Calculated properties

Within OFR2, As_Ge (next to 1 Ge and 3 Sn) in trigonal Sn₅Ge₇ [P3, #143] (1 in 21) is found to have an average DOS within approximately ±0.4 eV of the Fermi level of 0.193 states/eV per atom.
Bi_La (q = 0) in monoclinic Rb₂LaBiS₄ [P2/m, #10] (32-atom cell, from the pure elements) was studied in DFT (PBEsol), where its ΔEf equals 4.38 eV.
Within HSE12, a 2D sheet of trigonal Hf₃S₅Te [P31m, #157] (4 layers) (remark: doubtful) is found to have an ionization potential of 6.44 eV.
Within HSEsol, orthorhombic Rb₂TiF₅ (010) [Immm, #71] (6.3 Å film) is found to have a largest local magnetic moment (spin contribution) of 0.760 μB.
V_Ni (q = 0) in hexagonal CaFe₂Ni₃ [P6/mmm, #191] (36-atom cell) was studied in r2SCAN meta-GGA, where its average outward movement of the atoms coordinating the defect site equals 0.033 Å and its largest host-atom relaxation distance equals 0.072 Å.
monoclinic CoNi₅ (001) [P2/m, #10] (12.0 Å film) was studied in vdW-DF-cx (remark: doubtful: it includes the strain energy of another functional's geometry), where its surface energy per unit area equals 2.63 J/m².
monoclinic Zr₂RhAu₆ (010) [C2/m, #12] (7.7 Å film) was studied in HSE06 hybrid DFT (remark: doubtful: it includes the strain energy of another functional's geometry), where its surface energy per unit area equals 1.56 J/m².
rhombohedral KRhSe₂ [R3m, #160] was studied in SevenNet-l3i5 (machine-learned potential), where its formation energy from the elements equals -0.70 eV/atom.